(001) B-vanadium pentoxide surface, terminated by O over O, from the bulk band edges
functional: HSE06 hybrid DFT
electron affinity χ: 5.93 eV
measured: V2O5 (Pmmn): electron affinity = 6.46 eV

(210) cubic aluminum fluoride surface, terminated by half a plane of AlF2 over F, from the bulk band edges
functional: r2SCAN meta-GGA
electron affinity χ: 3.33 eV